Computed values

BaBi2O6 (Fddd), (111) surface, ending in O over Ba, from the bulk band edges by r2SCAN => EA 5.29 eV
(0001) Ti2PbC surface (P6_3/mmc), outermost layer Pb, subsurface Ti and, on the other side, outermost layer Ti, subsurface C by r2SCAN => averaged surface energy E_surf 1.54 J/m², isotropic part of the mean tensile surface stress 2.3 N/m
LaCo5P3 (Cmcm) by r2SCAN => heat of formation -0.72 eV per atom
AgZrO(AsO4) (C2/c), (110) surface plane, outermost layer Ag (out of AgAs), subsurface O, As (out of AgAs) and O by r2SCAN => Ag surface-atom displacement along the outward normal, referenced to the slab center -0.43 Å
Zn2SiO4-III (Pnma), Al atom occupying a Si lattice site (Al_Si) by r2SCAN with HSE06 band edges (remark: further charges may be stable) => unpaired electron number in the q = 0 state 1, unpaired electron number in the q = -1 state 0.00
Ca2Ir2B (Immm), neutral B vacancy (V_B), B-rich by r2SCAN => E_form 2.43 eV
CaB2C2 (I4/mcm), H interstitial (H_i), in the growth that favours it most by r2SCAN with HSE06 band edges => defect formation energy at mid-gap 1.04 eV
Sr2CuGaO3S (P4/nmm), F atom occupying an O lattice site (F_O), site 2c at 0.25 0.25 0.57, in the growth that favours it most by r2SCAN with HSE06 band edges => formation energy in the +1 charge state with the Fermi level at the valence band maximum 0.82 eV, formation energy in the 0 charge state with the Fermi level at the valence band maximum 2.86 eV, formation energy in the -1 charge state with the Fermi level at the valence band maximum 5.04 eV